Computed values

At the DFT-PBEsol level, SnHfO4 (space group Cmmm) shows a density of 8.118 g/cm³, a mean distance to the nearest neighbour of 2.073 Å, a lattice constant a of 6.772 Å, a lattice constant b of 6.824 Å, a lattice constant c of 3.197 Å and a mean distance from the Hf site to its 6 nearest neighbours of 2.072 Å.